Calculated properties

Formula & Space group & System & Theory & Remark & Result \\
\hline
cubic RhAl & Pm3̄m, cubic & - & PBEsol on rescaled r²SCAN geometries & not checked against measurements & area-normalized bulk ballistic conductance G_bal/A along [110] at 300 K 0.423 ×10¹⁵ S/m² \\
gas-phase reaction Se(SiMe3)2 → Se(SiMe3) + SiMe3 & - & - & PBE0-D3(BJ) & - & d(Se-Si) to the leaving ligand in the reactant 2.290 angstrom; total Wiberg-Mayer bond index to the leaving ligand 0.94; relaxed force constant of the breaking bond 187 N/m; QTAIM charge of the leaving ligand in the reactant 0.65 e; bond snapping energy (electronic, unrelaxed fragments) 357 kJ mol⁻¹ \\
the reaction CH2* → CH* + H* on Si-terminated PtSi(011) (axes b < a < c) & - & - & harmonic transition-state theory on r²SCAN+rVV10//rev-vdW-DF2 & the same calculation in rev-vdW-DF2 missed its lab check on barriers; the surface itself rearranges & log10 of the backward rate constant in site⁻¹ s⁻¹ at 300 °C and unit coverages 0.3 \\
perovskite SrTiO3 with 1 Hf for Ti in 4 formula units & - & (111) film at +2% biaxial strain, space group P1, pseudocubic axes a ≤ b ≤ c & DFT-LDA & not checked against measurements; for one orientation of the dopants; the cell is polar, so this may be a frozen ferroelectric's response; omits the quantum motion that keeps real SrTiO3 non-polar; includes local shifts around the defects & ionic polarization P_ion (nominal charges) 13.3 μC/cm2 \\
gas-phase reaction Si(NMe2)3(SMe) → Si(NMe2)3 + SMe & - & - & PBE0-D3(BJ) & not checked against measurements & bond strength as the dissociation enthalpy at T = 298 K 365.4 kJ mol⁻¹; reaction entropy at 298 K and 1 bar 188 J/(mol K) \\
bare W(110) & - & reaction [C2H3O2]* + Hf(NMe2)4 → NMe2* + [C2H3O2]Hf(NMe2)3* (Hf(NMe2)4 = tetrakis(dimethylamido)hafnium) at a full inhibitor layer of acetic acid (bound by AcOH → C2H3O2* + ½ H2; 7.4 per nm²), 1.48 nm² cell & optB88-vdW//r²SCAN+rVV10 & not checked against measurements; from a constrained structure, not a true saddle & TS energy relative to separated reactants 6.83 eV; Ea from the adsorbed state 7.61 eV \\
hexagonal TaB₂ & P6/mmm, hexagonal & Hᵢ migration & r2SCAN meta-GGA & not checked against measurements; the real crystal is probably full of vacancies, unlike this ideal one & diffusion barrier in the (001) plane without zero-point correction 0.42 eV; (001) in-plane migration barrier with zero-point correction 0.41 eV \\
gas-phase dissociative electron attachment e⁻ + ZnMe(OMe) → ZnMe⁻ + OCH3 & - & - & PBE0-D3(BJ)//ωB97X-D3(BJ) & not checked against measurements & Eth (thermochemical, 0 K) 2.75 eV \\
gas-phase dissociation Ga(acac) → Ga + acac & - & acac: acetylacetonato & r²SCAN-D4//ωB97X-D3(BJ) & not checked against measurements & bond dissociation energy at 0 K 4.32 eV \\
In₂O₃ in the amorphous phase & - & H atom (of a hydroxyl; nearest O at 0.997 and 1.66 Å; its O has In at 2.13 Å (which has 6 O), In at 2.29 Å (6 O), In at 2.36 Å (6 O)) at interstitial H (charge -1; as a hydroxyl; nearest metals In at 2.6 Å, In at 2.7 Å, In at 2.8 Å, In at 2.9 Å and In at 2.9 Å) & r2SCAN meta-GGA & such values missed their lab check, which had only other elements; a learned potential made the glass; it may ionize in a larger cell; metals trap two of the electrons, and in HSE06 such forms are almost never as stable as charge +1; includes a lasting rearrangement of the glass & ²H NMR quadrupolar coupling parameter C_Q 0.203 MHz; electric field gradient asymmetry parameter 0.05 \\
Hf₀.₅Zr₀.₅O₂:Sr (Pca2₁, 3.12% cation-site substitution, 1.56% of O sites vacant for charge balance) & - & (111) film at 0% biaxial strain, one quasi-random Zr16Hf15SrO63 cell, single domain, axis 1 the long one and 3 along the polarization as counted from fluorite & DFT (PBEsol) & not checked against measurements & elastic constant C11 361 GPa; elastic constant C22 364 GPa; elastic constant C33 361 GPa; elastic constant C23 122 GPa; elastic constant C13 114 GPa; elastic constant C12 143 GPa \\
the reaction Ru(Me-amd)2* + O* → Ru(CH3NC(CH3)NCH2)(Me-amd)* + OH* on Ru(10-11) & - & Me-amd: N,N'-dimethylacetamidinate & rev-vdW-DF2 & this method puts whole depositions too far uphill & reaction energy for separately adsorbed reactants and products 0.24 eV \\
amorphous ternary oxide containing indium and zinc in a mole ratio of 1 to 1 & - & O atom (bonded to 1 In and 3 Zn; 2.89 Å from the defect) at interstitial H (charge -1; as H on metal; nearest metals Zn at 1.7 Å, In at 1.8 Å, In at 3.1 Å, Zn at 3.1 Å and In at 3.3 Å) & r2SCAN meta-GGA & such values missed their lab check; a learned potential made the glass; usually not the lowest form at this charge; includes a lasting rearrangement of the glass & C_Q (e²qQ/h) of ¹⁷O 2.91 MHz; electric field gradient asymmetry parameter 0.22 \\
SiH2(NHtBu)2 adsorbed on amorphous Si3N4 with 4.3 NH2 and 4.3 NH per nm² & - & coverage 0.43 per nm², intact & RPBE-D3//r²SCAN+rVV10 & not checked against measurements; one small patch, and a learned potential made the glass; the surface is metastable, as it has a lower form & adsorption energy, negative when adsorption is favourable -0.93 eV \\
rhombohedral ZnInGaO₄ & R3m, rhombohedral & substitutional Ta impurity at the Zn site (Ta_{Zn}), ordered model, charge +3, no free-carrier scattering, 1e20 defects/cm³, averaged over directions & HSE06 (partly with r²SCAN force constants) + T-matrix and Boltzmann transport & the same calculation in r2SCAN missed its lab check on dopants that give free carriers; the defect's scattering is probably a little low; the real, disordered material conducts heat much less well & LTC at 300 K with a 20 nm boundary MFP 4.54 W/m·K; LTC at 300 K with a 100 nm boundary MFP 6.96 W/m·K; LTC at 300 K with a 1000 nm boundary MFP 11.0 W/m·K \\
the gas-phase reaction [Mg(NMe2)2]2 → 2 Mg(NMe2)2 & - & - & CCSD(T)//PBE0-D3(BJ) & not checked against measurements & ΔH_diss(298 K) 258.9 kJ mol⁻¹ \\